Computed values

rhombohedral InScBi2O6 (R3) by r2SCAN meta-GGA → first-order pressure coefficient of the electronic gap -20.7 meV/GPa, calculated change in band gap per unit volumetric strain 1.70 eV, calculated direct band gap deformation potential ∂Eg,dir/∂ln V 1.58 eV, hydrostatic bulk modulus 82.2 GPa
rhombohedral SnAg2CaBr6 (R-3) by r2SCAN+rVV10 → convex hull distance ΔE_hull 36 meV/atom, atomisation energy per atom 3.17 eV/atom, density 4.75 g/cc, formation energy with SOC -1.070 eV/atom
Pd6GeBi (P4/mmm) by r2SCAN meta-GGA → worst-axis ρ0λ 24.4 ×10⁻¹⁶ Ω m²
AgMgScF6 (P-31c) by r2SCAN + SOC → valence-band spin splitting 0.00 meV, linear spin-splitting coefficient for holes 0.00 eV Å, spin-splitting energy ΔE (CB) 0.00 meV, spin-splitting coefficient α for conduction electrons 0.00 eV Å
monoclinic Ba2Sb2Se5 (P21) by r2SCAN+rVV10 shifted to the HSE06 gap → calculated onset energy in excess of the band gap Eg 0.15 eV, direct absorption edge (α = 10 μm⁻¹) 1.82 eV, direct absorption coefficient at 589 nm 18 per μm, ideal solar cell efficiency for a 0.5 μm thick absorber with direct absorption only 25.9 %
orthorhombic Sn2AlY2 (Immm) by r2SCAN meta-GGA → average Bader charge of Y 1.55 e, average Bader charge of Al 0.19 e, average Bader charge of Sn -1.64 e
tetragonal GaTi4Sb (P4/mcc), Mössbauer hyperfine parameters of 121Sb by r2SCAN meta-GGA → isomer shift at Sb nuclei (InSb standard) 1.58 mm/s, Sb quadrupole coupling constant -11.36 mm/s, electric field gradient (EFG) Vzz at antimony nuclei 25.9 ×10²¹ V/m², ηQ(Sb) 0.00
CaAgAu2Ga2 (P-3m1) by r2SCAN meta-GGA → first-neighbor distance r(Au–Ga) 2.58 Å, first-neighbor distance r(Ag–Ga) 2.93 Å, first-neighbor distance r(Ca–Au) 3.23 Å
monoclinic Mg2P2Se6 (C2/m) by HSE06 hybrid DFT → calculated electronic band gap 2.9 eV
Rb2PdF5 (P4/mmm) by r2SCAN meta-GGA → E_form -2.4 eV/atom
monoclinic Au2K2Cs2O (C2/m) by r2SCAN meta-GGA → calculated direct gap Eg^dir 1.40 eV, calculated band-gap energy (incl. SOC) 1.02 eV
orthorhombic In5MoHf6 (Cmmm) by r2SCAN meta-GGA → interband part of Im ε(ω) at a photon energy of 0.5 eV 69, interband part of Im ε(ω) at a photon energy of 0.75 eV 42, interband part of Im ε(ω) at a photon energy of 1 eV 35, interband part of Im ε(ω) at a photon energy of 1.25 eV 26, interband part of Im ε(ω) at a photon energy of 1.5 eV 22, interband part of Im ε(ω) at a photon energy of 2 eV 22
tetragonal Au4Tm (I4/m) by r2SCAN meta-GGA → worst-axis ρ0λ 17.0 ×10⁻¹⁶ Ω m²
orthorhombic Zr6Hf3O (Cmc21) by r2SCAN meta-GGA → V/N 21 A^3/atom
monoclinic Pu3FeK2O12 (C2/m) by r2SCAN+U → μ0M 0.41 T
monoclinic In2P2S6 (Pc) by r2SCAN+rVV10 → electron effective mass m* 1.60 m₀